DFT results

Rb3BrI2 [P-3m1] was studied in PBE, where its enthalpy of formation equals -1.70 eV atom⁻¹.
Within PBEsol, Zn3GaAlO6 [R3m, no. 160] (+1.5% axial strain in the [0001] direction) is found to have an atomic volume of 10.9 Å3/atom.
Within PBEsol, rhombohedral aluminium carbide is found to have a lowest ω_opt(Γ) (< 0 if imaginary) of 166.6 cm-1.
Within PBEsol, HfTi2O6 [C222, no. 21] is found to have a computed lowest direct bandgap of 3.648 eV.
Within PBEsol, Sn2CGe [P3m1] is found to have an enthalpy of formation of 0.64 eV atom⁻¹.
Within PBE+D3(BJ), CaPTe3 [R-3, no. 148] is found to have a mass per unit volume of 4.773 g/cm³, an average nearest-neighbor distance of 2.562 Å, an a-axis lattice constant of 7.248 Å, a c-axis lattice parameter of 20.83 Å and an average nearest-neighbor distance at the 3-coordinate P site of 2.397 Å.
Within revPBE+D3(BJ), chalcopyrite copper gallium selenide is found to have a computed lowest direct bandgap of 0.173 eV. Measurements on it find a band gap of 1.73 eV (chalcopyrite, low temperature).
La4N2O3 [Pnnm] was studied in HSE06, where its computed Eg equals 2.75 eV.
Ga4Al2P5As [Pmm2, no. 25] was studied in MACE-MPA-0+D3(BJ) (machine-learned potential), where its atomic volume equals 20.6 Å3/atom.
Within WC, Mg6As3Bi [R-3m, no. 166] (ε_biax = +1.5% in the (0001) plane) is found to have a computed Eg of 0.00 eV.
L12 Fe3Pt (ε_biax = +1% in the (001) plane) was studied in CHGNet 0.3.0 (machine-learned potential) (remark: without LO-TO splitting), where its top zone-centre optical mode equals 115 cm-1.
Sc2InGaAl2N6 [P1, no. 1] was studied in PBE (remark: doubtful: it includes the strain energy of another functional's geometry), where its enthalpy of formation equals -0.92 eV atom⁻¹.
Within MS2, WAsBr [P-6m2, no. 187] is found to have a computed Eg of 0.00 eV.
Within LDA, Mg2TiGeO6 [R3, no. 146] (-1% axial strain in the [0001] direction) is found to have an electron band mass of 1.40 mₑ.
LaAl2BO6 [R32, no. 155] was studied in PBE, where its directional harmonic mean hole mass ⟨1/mh*⟩⁻¹ equals 1.652 mₑ.
Within HSE06@PBE, barium indium niobate [P4/mmm, no. 123] is found to have a computed lowest direct bandgap of 3.412 eV.
Within PBEsol, CSi9 [I-4, no. 82] (remark: doubtful) is found to have an average electronic part of the relative permittivity of 14.11 and a directionally averaged long-wavelength refractive index of 3.756.
Pb2CGe [P3m1, no. 156] was studied in rev-vdW-DF2, where its density of states within about 0.4 eV of the Fermi energy equals 0.384 states/eV per atom.
bcc chromium metal was studied in PBEsol, where its a-axis lattice constant equals 2.816 Å, its mass per unit volume equals 7.734 g/cm³, its average nearest-neighbor distance equals 2.439 Å, its minimum first-shell distance around Cr equals 2.439 Å and its distance from Cr to its farthest first-shell neighbor equals 2.439 Å. As measured, it has a = 2.884 Å (bcc, X-ray diffraction) and a density of 7.2 g/cm³ (bcc, 293 K).
Within PBEsol, ferroelectric LN (initial symmetry R3c) is found to have a lowest ω_opt(Γ) (< 0 if imaginary) of 149.0 cm-1, an average electronic part of the relative permittivity of 5.482, a directionally averaged long-wavelength refractive index of 2.341 and a double refraction (ne − no) of -0.036. In experiments on it, the electronic permittivity is 4.5 (single crystal, at 1060 nm, square of refractive index at 1.06 um), the refractive index is 2.2 (at 1550 nm) and the size of the birefringence is 0.0898 (single crystal, at 650 nm).
titanium monoarsenide [Fm-3m, no. 225] (with the lattice vectors of ZrAs) was studied in PBEsol, where its average nearest-neighbor distance equals 2.703 Å and its average nearest-neighbor distance at the 6-coordinate Ti site equals 2.703 Å.
MgCdPb2O4 [Pm, no. 6] (strained +3.6% in shear between [001] and [010]) was studied in PBE, where its lowest ω_opt(Γ) (< 0 if imaginary) equals 46.00 cm-1, its average electronic part of the relative permittivity equals 4.764 and its directionally averaged long-wavelength refractive index equals 2.183.
B3N2P [Imm2] (+1.5% shear strain between [001] and [100]) was studied in HSE06@PBE, where its computed Eg equals 1.66 eV.
B2 cobalt monoaluminide [Pm-3m, no. 221] was studied in PBE (remark: without LO-TO splitting), where its top zone-centre optical mode equals 327 cm-1.